Simulation summary

r2SCAN+rVV10 and r2SCAN gives orthorhombic HgBeTe2 (Pmc21) (remark: signs depend on the cell's orientation) a piezoelectric stress constant (e15) of -0.06 C/m2, a piezoelectric stress constant (e24) of -0.09 C/m2, a piezoelectric stress constant (e31) of -0.07 C/m2, a piezoelectric stress constant (e32) of -0.08 C/m2 and a piezoelectric stress constant (e33) of -0.01 C/m2.

HSE06 with spin–orbit coupling predicts that conduction electrons in orthorhombic BaGa2O3S (Imm2) has a maximum PF/τ at room temperature of 2.4 ×10¹⁰ W/(m K² s), a maximum PF/τ at 600 K of 6.6 ×10¹⁰ W/(m K² s) and a maximum PF/τ at 900 K of 12 ×10¹⁰ W/(m K² s).

HSE06 gives rhombohedral Sc3CrS6 (R-3) an ε∞ of 7.31, a refractive index (RI) of 2.70, an optical birefringence of 0.014, a sub-gap reflectivity R of 0.212 and an αel of 32.7 Å³ per formula unit.

r2SCAN gives Hf3N4 (C2/m) a formation energy from the elements of -1.88 eV atom⁻¹.

r2SCAN and r2SCAN+rVV10 predicts that orthorhombic C6H6AgClO4 (Cmcm) has an εs of 5.4.

PBEsol with spin–orbit coupling gives monoclinic WN (Cm) an ωp of 2.2 eV, an rms Fermi velocity of 0.43 ×10⁶ m/s, a density of states at the Fermi level for both spins of 0.11 per eV per atom, an electron-phonon coupling strength of 0.14, a transport e-ph coupling strength (λtr) of 0.15 and an energy below which phonons contribute 50% of the transport coupling constant λtr of 24 meV.

HSE06 with spin–orbit coupling predicts that conduction electrons in cubic pyrochlore Sc2Ge2O7 has an absolute Seebeck coefficient S(T = 300 K) at doping level N = 1e+18 cm⁻³ of -710 μV K⁻¹, an absolute Seebeck coefficient S(T = 300 K) at doping level N = 1e+19 cm⁻³ of -512 μV K⁻¹, an absolute Seebeck coefficient S(T = 300 K) at doping level N = 1e+20 cm⁻³ of -315 μV K⁻¹ and an absolute Seebeck coefficient S(T = 300 K) at doping level N = 1e+21 cm⁻³ of -135 μV K⁻¹.

r2SCAN predicts that M′-SmTaO4 (at T = 600 K) has a frequency ω at which the normalized cumulative κL reaches 50% of 66 cm-1 and a frequency ω at which the normalized cumulative κL reaches 90% of 356 cm-1.